Task: estimate the CCSD(T)//ωB97X-D3(BJ) result for the gas-phase reaction e + IrCl₃ → IrCl₂ + Cl⁺ + 2e (remark: not checked against measurements).
Answer: reaction threshold energy from thermochemistry at 0 K 15.29 eV

Q: What does r2SCAN + SOC + Boltzmann transport with a constant mean free path give for CaPtGe (space group Pnma) (r2SCAN structure, axes b < a < c) (remark: not checked against measurements)?
A: The orbital contribution to the transverse MR ratio (3-axis avg., B·λ = 100 T·nm) is 2.5 %, the orbital contribution to the transverse MR ratio (3-axis avg., B·λ = 1000 T·nm) is 45 %, the longitudinal Lorentz-force magnetoresistance Δρ/ρ_0 (three-axis mean, B × mean free path = 100 T nm) is 0.57 % and the longitudinal Lorentz-force magnetoresistance Δρ/ρ_0 (three-axis mean, B × mean free path = 1000 T nm) is 13 %.

Task: estimate the DD-RSH-CAM + a hydrogenic model with r2SCAN's band mass result for Cl on S's site in wurtzite CdS (space group P63mc) (remark: this method missed its lab check).
Answer: charge-state transition level (+/0) referenced to the VBM 2.78 eV and charge-state transition level (+/0) under the CBM 0.03 eV
In experiments on CdS (P63mc), the defect level below the conduction band is 32.7 meV, or 0.0327 eV (for Cl, donor, S site) and the defect level below the conduction band is 0.03 eV (for Cl, donor, on S site).

Q: What does LAK on r2SCAN geometries give for an O atom (bonded to 1 In and 3 Ga at 2.01 to 2.18 Å) in amorphous phase of In-Ga-Zn-O with 2:3:1 cation stoichiometry (defect-free, quenched sample 1) (remark: such values missed their lab check; a learned potential made the glass)?
A: The ¹⁷O NMR quadrupolar coupling parameter C_Q is -2.36 MHz.

Task: estimate the r2SCAN on r2SCAN+rVV10 geometries result for the adsorbed product of the step Co(C5H5)(CO)* → Co(C5H5)* + CO* (earlier: CoCp(CO)2 dissociates at its bond to CO) on clean Mo(110) (coverage 0.89 per nm²) (remark: the product may have lower forms).
Answer: work function of the adsorbate-covered surface 4.37 eV

Q: What does r2SCAN+rVV10 give for wurtzite GaN:Sc with 50% cation substitution and Sc columns running along the c axis (stress-free, Ga24Sc24N48 cell, lowest unconstrained path found for polarization reversal in 48 formula units) (remark: not checked against measurements)?
A: The polarisation switching barrier is 63.6 meV per formula unit.

Q: What does DFT-r2SCAN give for the asymmetric [110] tilt grain boundary in fcc Cu with misorientation angle 45.0° and boundary planes (-2 2 7)/(-5 5 3) (remark: a lower structure may exist; may depend on the cell's size)?
A: The r_max of the interstitial voids (to the nearest nucleus) is 2.06 Å.

Q: What does scalar-relativistic r2SCAN give for an isolated pair of neutral H and S atoms (lowest electronic state found, spin-unrestricted)?
A: The net number of unpaired spins at a separation of 0.05 Å is 1, the net number of unpaired spins at a separation of 0.07 Å is 1, the net number of unpaired spins at a separation of 0.1 Å is 1, the net number of unpaired spins at a separation of 0.125 Å is 1, the net number of unpaired spins at a separation of 0.15 Å is 1 and the net number of unpaired spins at a separation of 0.2 Å is 1.

Q: What does HISS give for O vacancy with added H near the amorphous HfO₂/amorphous In₃GaZn₂O₈ interface (0.5 Å into the amorphous In3GaZn2O8 from interface 1) (remark: one site in one model; the passivant doesn't stay bonded at the defect; not checked against measurements)?
A: The hydrogen binding energy (positive when bound, relative to the free atom) for a charge-conserving reaction at q = +1 is 3.87 eV and the energy released on binding a free H atom, with the Fermi level at the conduction-band minimum of amorphous In₃GaZn₂O₈ is 2.35 eV.

Q: What does DFT-HSE06 give for the complex formed by silicon at the lanthanum position and a vacant oxygen site in hexagonal lanthanum oxide (in its lowest form at each charge) (remark: an unsure charge correction; not checked against measurements)?
A: The charge-state +3 relaxation volume, Fermi level pinned to the valence band edge is 2.2 Å³ and the trace of the relaxation volume tensor for q = +3, E_F at the CBM is 4.7 Å³.

Q: What does B3LYP-D4/C-PCM give for the second transition state in the aqueous cleavage of the Si-O bond of Si(OSiH3)(CH3)2-OSiH3 (a cluster model of a low-k organosilicate) by water (3 further explicit waters, in pure water, associative path; at this point: H transfer)?
A: The distance between the central Si and the leaving O is 1.836 Å and the magnitude of the imaginary frequency ν‡ is 497 cm^-1.

Q: What does transition-state theory on optB88-vdW//r2SCAN+rVV10 give for the reaction EtOH → OEt* + H* (by O-H scission; EtOH = ethanol) on amorphous Ta2O5 with 4.7 OH per nm² (1.27 nm² cell, gas at 10 Pa) (remark: r2SCAN+rVV10 missed its lab check on sticking probabilities; a lower path may exist; one patch of a glass that a learned potential made; the product can fall back, so it assumes a further step that takes 1 s; the slab has a lower form; with estimated vibrations)?
A: The lg(r_net / s⁻¹) per site, competing pathways excluded, T = 150 °C is -1.8, the lg(r_net / s⁻¹) per site, competing pathways excluded, T = 250 °C is -3.4, the lg(r_net / s⁻¹) per site, competing pathways excluded, T = 350 °C is -5.0 and the lg(r_net / s⁻¹) per site, competing pathways excluded, T = 450 °C is -6.2.

Q: What does B2GP-PLYP-D3(BJ)//ωB97X-D3(BJ) give for the gas-phase dissociative ionization e⁻ + NiCpH → NiH + Cp⁺ + 2 e⁻ (remark: not checked against measurements; spin-contaminated)?
A: The reaction threshold energy from thermochemistry at 0 K is 11.32 eV.

Task: estimate the LAK on r2SCAN geometries result for Si₃Ge in the P-4m2 structure with 4.17% Te occupancy of the Si sublattice (1.5×10²¹ cm⁻³) (ordered alloy, periodic array of neutral dopants, site beside 2 Si and 2 Ge, at the undoped r2SCAN lattice, site symmetry mm2, no spin-orbit coupling) (remark: not checked against measurements; another form is close in energy, and other methods may prefer it).
Answer: Fermi level position above the conduction band edge of the undoped host in the rigid-band approximation (RBA) at the same electron count 0.673 eV and D(E_F) for rigid bands of the pure host at matched electron density 9.9e+21 per eV per cm³

Task: estimate the ωB97M-V/SMD//B3LYP-D4 result for the transformation of H₂O plus Hf(OH)₃(NH₂) into NH₃ plus Hf(OH)₄ under aqueous conditions (undissociated molecules at 1 mol/L in pure water, no explicit solvent) (remark: checked against only a few measurements).
Answer: ΔG at 25 °C -81.3 kJ/mol and reaction energy (electronic, no ZPE or thermal corrections) -55.3 kJ/mol

Task: estimate the B2GP-PLYP-D3(BJ)//ωB97X-D3(BJ) result for the gas-phase dissociative electron attachment e⁻ + YCl3(NHMe2) → YCl3⁻ + HNMe2 (remark: not checked against measurements).
Answer: reaction threshold energy from thermochemistry at 0 K 0.26 eV